Simulation summary

compound	symmetry	method	frequency of the lowest Γ-point optical mode (negative values denote imaginary frequencies) [cm⁻¹]
YHBrI	P63mc	HSE06+D3	11.20